Simulation summary

La2PdPtGe2N2 in P-4m2 (-0.8% uniaxial strain along [110]) was studied in PET-OMat-S (machine-learned potential), where its cell volume per atom equals 18 Å³/atom.

Within PBEsol, CrFe3 in Pmmn is found to have a bulk modulus B of 311 GPa.

Within PET-MAD-S 1.6 (machine-learned potential), orthorhombic Ba2HfSSeTe2 in Immm is found to have a ΔHf of -2.0 eV per atom.

Within PBEsol, MnFe8Pt3Pd4 in P4mm is found to have a polycrystalline transverse sound velocity of 2.852 km s⁻¹ and a Debye temperature from elastic constants of 401.3 K.

Within SG4, orthorhombic NbNi3 in Pmmn (under uniaxial strain of -2% in the [100] direction) is found to have a mean density of states in a window of roughly ±0.2 eV centred on EF of 0.643 states/eV per atom, an E_strain of 5.055 meV atom⁻¹ and an applied uniaxial stress (σ > 0 for tension) of -6.400 GPa.

Within PBEsol+D3(BJ), monoclinic In4S3Te in P21 (remark: doubtful: it includes the strain energy of another functional's geometry) is found to have a ΔHf of -0.5 eV per atom.

tetragonal Co2Fe5Sn in I4/mmm was studied in PBEsol+SOC, where its calculated electronic band gap equals 0.0 eV.

tetragonal PuSe2 in P4/nmm (+0.5% isotropic strain within the (001) plane) was studied in r2SCAN, where its cell volume per atom equals 24 Å³/atom.

SnZn2F6 in P-62m was studied in LDA, where its calculated min. direct gap equals 3.452 eV.

rhombohedral H4I4SeTe3Ti4 in R3m was studied in SCAN+rVV10 (remark: doubtful: it includes the strain energy of another functional's geometry), where its ΔHf equals -0.8 eV per atom.

Within HSE06, hexagonal La5Pb3Zn in P63/mcm (+1.6% isotropic strain within the (0001) plane) is found to have a mean density of states in a window of roughly ±0.4 eV centred on EF of 0.832 states/eV per atom.

hexagonal AgCuRb2Te2 in P-6m2 (keeping the K2AgCuTe2 lattice) was studied in PBEsol, where its bulk modulus B equals 38 GPa.

rhombohedral Co9Hf2Ta in R-3m was studied in LDA, where its mean density of states in a window of roughly ±0.4 eV centred on EF equals 1.417 states/eV per atom.

Within PBEsol+DMFT, Co5In2Ni in R3m is found to have a largest lasting magnetic moment of any d shell in the paramagnetic regime of 1.189 μ_B, a largest unscreened (instantaneous) d-shell local moment of 1.745 μ_B and a m*/m_band of 2.645.

Within LAK, hexagonal BaHIS in P63mc is found to have a CBM effective mass of 0.75 m_0.

Ge2H12B2N2 in P21/c was studied in rVV10, where its cell volume per atom equals 10 Å³/atom.